Computed values

PtAl2 (space group Fm-3m), fluorite-type structure, under a constant hydrostatic pressure of 8 GPa, in tension along [111], other stresses relaxed, stress and strain counted from the hydrostatic state | PBEsol | true stress in tension at 1% strain: 1.32 GPa | true stress in tension at 2.5% strain: 3.06 GPa | true stress in tension at 5% strain: 6.02 GPa | true stress in tension at 7.5% strain: 8.68 GPa
SiC (space group P6₃mc), 6H polytype, [21̄1̄0] uniaxial tension, all other stress components zero | r²SCAN | true stress in tension at 15% strain: 48.7 GPa | true stress in tension at 17.5% strain: 52.5 GPa | true stress in tension at 20% strain: 55.4 GPa | true stress in tension at 22.5% strain: 57.4 GPa | true stress in tension at 25% strain: 58.4 GPa | true stress in tension at 27.5% strain: 58.9 GPa
ZnS (zinc sulfide) (space group F4̄3m), tensile loading in the [100] direction, uniaxial stress state | r²SCAN (remark: past the first instability in r2SCAN) | true stress in tension at 47.5% strain: 31.9 GPa | true stress in tension at 50% strain: 32.2 GPa | true stress in tension at 52.5% strain: 32.1 GPa | true stress in tension at 55% strain: 31.8 GPa | true stress in tension at 57.5% strain: 31.0 GPa
Ge (space group Fd3̄m), ordered As-for-Ge substitution (1 per 16 Ge sites), cell formula Ge₁₅As, SG F4̄3m, charge 0, tensile axis [111], other σ_ij = 0 | PBEsol | true stress in tension at 1% strain: 0.85 GPa | true stress in tension at 2.5% strain: 2.38 GPa | true stress in tension at 5% strain: 4.82 GPa | true stress in tension at 7.5% strain: 7.04 GPa | true stress in tension at 10% strain: 8.97 GPa | true stress in tension at 12.5% strain: 10.5 GPa
Mo₃Si (molybdenum silicide) (space group Pm3̄n), Cr₃Si-type, uniaxial tension along [111], other stress components relaxed | RPBE | true stress in tension at 15% strain: 27.0 GPa | true stress in tension at 17.5% strain: 28.3 GPa | true stress in tension at 20% strain: 28.5 GPa | true stress in tension at 22.5% strain: 27.8 GPa
Al₃Sc intermetallic (space group Pm3̄m), L1_2, strain applied along the (110) plane normal, no lateral relaxation | RPBE | true stress in tension at 1.2% strain: 2.01 GPa | true stress in tension at 3% strain: 4.55 GPa | true stress in tension at 6% strain: 7.54 GPa | true stress in tension at 9% strain: 8.98 GPa | true stress in tension at 12% strain: 9.93 GPa | true stress in tension at 15% strain: 11.0 GPa
Cu₃Sn intermetallic (space group Pmmn), D0a with b < c < a, tensile loading in the [100] direction, remaining five stress components at zero | PBEsol | true stress in tension at 1% strain: 1.15 GPa | true stress in tension at 2.5% strain: 2.55 GPa | true stress in tension at 5% strain: 4.36 GPa | true stress in tension at 7.5% strain: 5.41 GPa | true stress in tension at 8.8% strain: 5.94 GPa | true stress in tension at 10% strain: 6.16 GPa
AlAs (space group F-43m), under a constant hydrostatic pressure of 8 GPa, in tension along [100], other stresses relaxed, stress and strain counted from the hydrostatic state | r²SCAN | true stress in tension at 15% strain: 16.4 GPa | true stress in tension at 17.5% strain: 19.6 GPa | true stress in tension at 20% strain: 22.7 GPa
InAs (indium arsenide) (space group F4̄3m), stretched along [111] with all other stress components relaxed to a constant 4 GPa hydrostatic pressure, stress and strain in excess of their hydrostatic values | RPBE | true stress in tension at 1% strain: 0.87 GPa | true stress in tension at 2.5% strain: 2.18 GPa | true stress in tension at 5% strain: 4.34 GPa | true stress in tension at 7.5% strain: 6.39 GPa | true stress in tension at 10% strain: 8.22 GPa | true stress in tension at 12.5% strain: 9.82 GPa
Ru (space group P6₃/mmc), ordered Be-for-Ru substitution (1 per 16 Ru sites), cell formula Ru₁₅Be, SG P6̄m2, charge 0, tensile axis [0001], other σ_ij = 0 | PBEsol | true stress in tension at 1% strain: 5.07 GPa | true stress in tension at 2.5% strain: 12.2 GPa | true stress in tension at 5% strain: 22.6 GPa | true stress in tension at 7.5% strain: 30.7 GPa | true stress in tension at 10% strain: 34.8 GPa | true stress in tension at 12.5% strain: 35.9 GPa
CdSe (cadmium selenide) (space group P6₃mc), hexagonal wurtzite, tensile loading parallel to [101̄0], cell otherwise free to deform | r²SCAN | true stress in tension at 1% strain: 0.43 GPa | true stress in tension at 2.5% strain: 1.10 GPa | true stress in tension at 5% strain: 2.25 GPa | true stress in tension at 7.5% strain: 3.43 GPa | true stress in tension at 10% strain: 4.59 GPa | true stress in tension at 12.5% strain: 5.66 GPa
NbN (niobium nitride) (space group Fm3̄m), uniaxial tension along [111] superimposed on a constant hydrostatic tensile stress of 2 GPa, other stress components relaxed, stress and strain relative to the hydrostatic state | PBEsol (remark: in r2SCAN the structure is unstable, or nearly so, even before it's strained) | true stress in tension at 57.5% strain: 97.8 GPa | true stress in tension at 60% strain: 95.8 GPa